Computed values

| Crystal | Symmetry | System | Theory | Remark | Result |
|---|---|---|---|---|---|
| P on C's site near the interface of SiO2 on the polar faces of 4H-SiC | - | 3.8 Å into the 4H-SiC from interface 1, the Si face, (0001), of 4H-SiC against SiO2 | r2SCAN | one site in one model; shallow levels aren't counted | energetically favoured defect charge q throughout the energy gap of 4H-SiC 1 e |
| interstitial H in amorphous In-Si-Zn oxide (In:Si:Zn = 3:1:2) | - | charge -1, with H bonded to In at 1.73 Å, and 2.48 Å from the nearest O | r2SCAN | a learned potential made the glass; this method's wavenumbers just missed their lab check | highest harmonic wavenumber of H 1771 cm⁻¹; Bader charge of H -0.37 e |
| α-quartz GeO2 | P3121 | N on O's site next to Y on Ge's site, charge +1, spin 1/2, about C1 symmetry, nucleus: N with 1 O at 1.33 Å, 1 Ge at 1.89 Å and 1 Y at 2.37 Å, part of the defect and with the most spin | HSE06 | a lower, rearranged state exists; the sign means little, as η is near 1 | e²Qq/h (¹⁴N) -4.47 MHz; asymmetry parameter η 0.97 |
| monoclinic HfO2 | P21/c | Al on Hf's site next to Sn on Hf's site, charge 0, spin 1/2, about C1 symmetry, nucleus: O with 3 Hf at 2.03 to 2.16 Å, 2.92 Å from the atom with the most spin | HSE06 | a lower, rearranged state exists | ¹⁷O isotropic hyperfine coupling constant -4.54 MHz; ¹⁷O anisotropic hfi parameter (A∥ − a)/2 -4.57 MHz; quadrupolar coupling constant χ of oxygen-17 -1.04 MHz; asymmetry parameter η 0.75; site spin magnetisation (Voronoi-cell integration) 0.025 electrons; s-projected spin magnetization within the atom's PAW sphere 0.001 electrons |
| cubic GaAs | - | F at the As position, total magnetic moment 1 μB for q = +1 and 0 μB for q = 0 | HISS + one-dimensional multiphonon theory with HSE06 coupling | one charge is never the lowest (negative U); it has rearranged away from the named sites; one vibration describes it poorly; from an extrapolated curve; such values missed their lab check badly, and real capture can be far faster | direct MPE hole capture cross section at 300 K (initial charge 0) 1.2e-15 cm² |
| Al3Zr | No. 139 | D0_23 structure | PBEsol + non-self-consistent spin-orbit coupling on rescaled r²SCAN geometries | not checked against measurements | bulk Sharvin conductance per unit area in the [100] direction at 300 K 0.441 ×10¹⁵ S/m² |
| α-Al2O3 | - | C–vacancy defect pair (C_{Al}–V_{Al}), charge +1, spin 3/2, about C1 symmetry, nucleus: O with 4 Al at 1.87 to 2.01 Å, 10.32 Å from the atom with the most spin | r²SCAN on HSE06 geometries | a state with opposed spins is lower; the ground state is unsure; in a test radical the isotropic part was over 25% off the all-electron value | ¹⁷O isotropic hyperfine coupling constant -10.0 MHz; ¹⁷O anisotropic hfi parameter (A∥ − a)/2 -7.92 MHz |
| wurtzite AlN | P63mc | Si on Al's site next to interstitial N, charge 0, Cs symmetry, atom: the defect's Si, with 4 N as neighbours | r2SCAN | - | on-site force constant along the stiffest axis (all other atoms fixed) 47.9 eV/Å²; self-force constant along the middle principal axis with the rest of the lattice frozen 31.8 eV/Å²; on-site IFC (softest axis, other atoms fixed) 29.9 eV/Å² |
| amorphous Ga-Zn oxide (Ga:Zn = 2:1) | - | O atom (neighbours Ga at 1.81 Å (which has 4 O), Ga at 1.84 Å (5 O), Zn at 2.06 Å (4 O)), defect-free, quenched sample 8 | LAK ΔSCF on r²SCAN geometries | not checked against measurements; a learned potential made the glass | ΔBE(O 1s) relative to the O mean in the defect-free film -0.09 eV |
| hexagonal La2O3 | P-3m1 | Y on La's site next to a vacancy of O, charge +2, on the O site with 4 La at 2.37 to 2.45 Å, atom: O with 1 Y at 2.39 Å and 5 La at 2.67 to 3.03 Å, 2.4 Å from the defect | r2SCAN | - | O Bader charge q (ground state) -1.45 e; change in O Bader charge relative to the perfect crystal -0.01 e |
| Si3N4 | No. 159 | α-Si3N4-type, uniaxial-stress tension in the [2-1-10] direction, remaining stresses relaxed | r2SCAN | - | [01-10] lateral strain at a longitudinal tensile strain of 1% -0.3 %; [01-10] lateral strain at a longitudinal tensile strain of 2.5% -0.7 %; [01-10] lateral strain at a longitudinal tensile strain of 5% -1.5 %; [01-10] lateral strain at a longitudinal tensile strain of 7.5% -2.2 %; [01-10] lateral strain at a longitudinal tensile strain of 10% -3.0 %; [01-10] lateral strain at a longitudinal tensile strain of 12.5% -3.7 % |
| rutile (TiO2) | - | O monovacancy, charge 0, spin 1, about C1 symmetry, nucleus: Ti with 6 O at 1.98 to 2.05 Å, 7.52 Å from the atom with the most spin | HSE06 | not checked against measurements | quadrupole coupling constant eQV_zz/h for titanium-47 33.9 MHz; asymmetry parameter η 0.16 |
| c-In2O3 | - | Se at the O position, total magnetic moment 1 μB for q = +1 and 0 μB for q = 0 | r2SCAN | one charge is never the lowest (negative U); such values missed their lab check | lattice relaxation energy in charge state +1, starting from the relaxed structure of charge state 0 0.69 eV; Huang–Rhys S of the final charge state +1 after a vertical transition at the geometry of charge state 0 28; energy of the effective phonon mode at charge +1, 1D configuration coordinate for the +1/0 transition 19 meV; lattice relaxation energy in charge state 0, starting from the relaxed structure of charge state +1 1.02 eV; Huang–Rhys S of the final charge state 0 after a vertical transition at the geometry of charge state +1 38; energy of the effective phonon mode at charge 0, 1D configuration coordinate for the +1/0 transition 23 meV |
| Al2O3-covered 4H-SiC(0001) | - | Al atom (bonded to 5 O at 1.86 to 2.02 Å; 2.9 Å from the defect's centre; 4.3 Å into the amorphous Al2O3 from the interface at the C face (000-1) of 4H-SiC) at an O vacancy (charge +2; 5.3 Å into the amorphous Al2O3 from the interface at the C face (000-1) of 4H-SiC) in a stack | HSE06 ΔSCF | atoms' shifts narrowly missed their lab check; one small model of the interface; includes a wider rearrangement of the stack; the frozen core made Al's shifts 12% off in test molecules | Al 2p binding energy shift relative to the average inside the defect-free amorphous Al2O3 2.01 eV |
| amorphous phase of In-Ga-Zn-O with 1:3:6 cation stoichiometry | - | Zn atom (bonded to 3 O and 1 H; to 4 O without the defect; 1.68 Å from the defect) at an O vacancy holding one H (charge +1; as H on metal; the missing O was bonded to 1 In, 1 Ga and 2 Zn; nearest metals Zn at 1.9 Å, Zn at 2.0 Å, Ga at 2.4 Å, In at 2.4 Å and Zn at 2.9 Å) | r2SCAN | not checked against measurements; a learned potential made the glass; without the cell's charged background, about 0.2 eV higher per unit of positive charge; with the core hole its sign may differ | initial-state Zn 1s core-level binding energy shift relative to the Zn average in the defect-free film 0.65 eV; initial-state contribution to the Zn 1s binding energy shift, referenced to the same atom with no defect present 0.49 eV |
| lone Co adatom on the W-alloyed Ru(0001) surface, with W in 25% of top-layer sites | - | - | r²SCAN+rVV10 | the added element's arrangement is assumed | d_TS(ad–Ru), shortest, lowest-barrier hop 2.36 Å; h_TS of the easiest hop (zero at the clean surface's outermost atom) 1.94 Å; Bader charge at the transition state for the most favourable hop 0.12 e; magnitude of the Hirshfeld atomic spin population N↑ − N↓ of the adatom at the easiest hop's saddle point 2.12 μB |
| ferroelectric Pca2_1 Hf0.5Zr0.5O2(001) film sandwiched between N-terminated VN(111) electrodes under short-circuit conditions | - | 8 cation monolayers, chemically ordered, rocksalt VN epitaxially strained to the ferroelectric, atomically sharp interfaces, monodomain, P referenced to the Fm-3m fluorite phase | PBEsol with a finer k-mesh on r²SCAN+rVV10 geometries | the same calculation in r2SCAN+rVV10 missed its lab check; an electrode reconstructed; sensitive to spin; includes any change in the interface's bonding | ΔΦ_B for electrons (P away from electrode − P toward electrode) -1.42 eV |
| TaF5 adsorbed on bare monoclinic ZrO2(-111) | - | coverage 0.75 per nm², intact | ωB97M-V//r²SCAN+rVV10 | not checked against measurements; counts from the monomer, though the vapour can be largely dimers | adsorption energy E_ads (negative = exothermic) -3.60 eV |
| Ga2O3 (amorphous) | - | O atom (neighbours Ga at 1.84 Å (which has 4 O), Ga at 1.96 Å (4 O), Ga at 2.08 Å (6 O); 2.44 Å from the defect) at interstitial H (charge -1; as H on metal; nearest metals Ga at 1.6 Å, Ga at 1.9 Å, Ga at 2.9 Å, Ga at 3.0 Å and Ga at 3.4 Å) | LAK ΔSCF on r²SCAN geometries | not checked against measurements; a learned potential made the glass; usually not the lowest form at this charge; includes a lasting rearrangement of the glass; without the cell's charged background, about 0.2 eV higher per unit of positive charge | ΔBE(O 1s) relative to the O mean in the defect-free film -0.87 eV |
| rhombohedral perovskite LaAlO3 | - | vanadium at the Al position, lowest-energy configuration for each charge state | HSE06 | rough, as the host's stress is far from linear; it may have changed its form; not checked against measurements | change in defect formation energy at -2% biaxial strain in the (001) plane for charge state +2, with the Fermi level at the VBM 138 meV |
| reaction AlH3(N(CH3)3)* → AlH2(N(CH3)3)* + H* on Al/Ir-terminated IrAl(110) precovered with 15.6 Ir per nm² | - | supercell area of 1.02 nm² | optB88-vdW//rev-vdW-DF2 | the same calculation in rev-vdW-DF2 missed its lab check on clean surfaces' barriers; the clean surface's value is doubtful | transition-state energy relative to that on the clean surface, both referenced to the gas phase -0.47 eV |
| amorphous SiO2 layer between (110)-oriented molybdenum electrodes with an additional 1.8 oxygen atoms per square nanometre | - | Mo atom (bonded to 1 N at 2.14 Å, 8 Mo at 2.58 to 3.19 Å and 1 Si at 2.58 Å; bonded to the added N; in the electrode's outer plane) at N on O's site (1.5 Å outside the electrode's outer plane) in a stack | r²SCAN ΔSCF | atoms' shifts narrowly missed their lab check; one small model of the interface; the stack has a lower, rebuilt form | E_B(Mo 3d, with defect) − E_B(Mo 3d, same atom without defect) -0.16 eV |
| Mo3Al | No. 223 | Cr3Si-type phase, stretched in the [111] direction under uniaxial stress conditions | r2SCAN | - | strain perpendicular to both the pulling direction and [1-10] at 1% axial extension -0.3 %; strain perpendicular to both the pulling direction and [1-10] at 2.5% axial extension -0.7 %; strain perpendicular to both the pulling direction and [1-10] at 5% axial extension -1.3 %; strain perpendicular to both the pulling direction and [1-10] at 7.5% axial extension -1.9 %; strain perpendicular to both the pulling direction and [1-10] at 10% axial extension -2.5 %; strain perpendicular to both the pulling direction and [1-10] at 12.5% axial extension -3.1 % |
| amorphous La2O3 on amorphous HfO2 | - | O atom (bonded to 4 La at 2.37 to 2.52 Å; 2.7 Å from the defect's centre; 3.1 Å into the amorphous La2O3 from the interface) at an O vacancy (charge +1; spin moment 1 μB; 3.5 Å into the amorphous La2O3 from the interface) in a stack | PBEsol ΔSCF on HSE06 geometries | atoms' shifts narrowly missed their lab check; one small model of the interface | initial-state contribution to the O 1s core-level shift relative to the same atom without the defect 0.13 eV; final-state contribution to the O 1s core-level shift relative to the same atom without the defect -0.07 eV |
| gas-phase formation of SnH2Cl2 and BH2Cl from SnHCl3 and BH3 via ligand exchange | - | - | PBE0-D3(BJ)//ωB97X-D3(BJ) | not checked against measurements | singlet TS enthalpy relative to isolated reactants (T = 298 K) -16.3 kJ/mol |
| step SiBr3N(CH3)2* → N(CH3)2* + SiBr3* on the tetragonal polymorph of MoSi2, (110) facet, Mo/Si-terminated | - | - | rev-vdW-DF2 | this method missed its lab check; an adsorbate has partly split; only an estimate, as no saddle converged | activation energy from the adsorbed reactant 1.00 eV |
| interstitial B in the subsurface of Si-terminated NbSi2(10-12) | - | B areal density 1.0 nm⁻², energetically preferred site in the top 2.15 Å of the solid | BEEF-vdW on rescaled rev-vdW-DF2 geometries | the same calculation in rev-vdW-DF2 missed its lab check on pure metals | reaction energy ΔE for BH3(g) → absorbed B + 3/2 H2(g) (ΔE < 0 exothermic) -0.83 eV; energy relative to the adsorbed state B* 0.18 eV |
| PH on the (101) face of Al/Cu-terminated θ-CuAl2 | - | - | rev-vdW-DF2 | - | closest P(ads)–Al(surf) contact 2.33 Å; closest P(ads)–Cu(surf) contact 2.37 Å; intra-adsorbate P–H bond length 1.43 Å |
| clean (100) surface of germanium with p(2×2) ordering of buckled dimers | - | O atom (bonded to C; one of 2 alike) of intact adsorbed CoCp(CO)2, coverage = 0.78/nm2 | PBEsol ΔSCF on r²SCAN+rVV10 geometries | its lab check passed, but had no case like this; less sure, as electrons probably drifted into a level that the hole pulls down | binding energy E_b of the oxygen 1s level with respect to the vacuum level of the surface without adsorbates (calibrated to one measured line) 538.62 eV |
| dissociation step *RhCl(CO) → *RhCl + *CO on the (100) facet of Rh | - | - | optB88-vdW//rev-vdW-DF2 | this method puts whole depositions too far uphill | ΔE_rxn (species adsorbed separately) 0.09 eV |
| wurtzite GaN | No. 186 | Ca–Fe defect pair (Ca_{Ga}–Fe_{Ga}), charge 0, spin 2, about Cs symmetry, nucleus: Ga with 4 N at 1.92 to 1.96 Å, 3.25 Å from the atom with the most spin, mean of 2 alike | HSE06 | the isotropic part lacks core polarization | smallest-magnitude principal value of the ⁶⁹Ga hyperfine tensor 15.3 MHz; ⁶⁹Ga A-tensor eigenvalue of intermediate magnitude 15.8 MHz; largest-magnitude principal value of the ⁶⁹Ga hyperfine tensor 22.0 MHz |
| In-doped antipolar orthorhombic Pbca HfO2 with 6.25% In on the cation sites and 1.56% charge-compensating O vacancies on the O sites | - | film constrained in plane to the (111) net of the polar phase, biaxially strained by +2%, own lowest-energy orientation, alloy modeled by one Hf30In2O63 SQS | r²SCAN+rVV10 | not checked against measurements | relative energy (polar Pca2_1 film = 0) -12.6 meV per formula unit |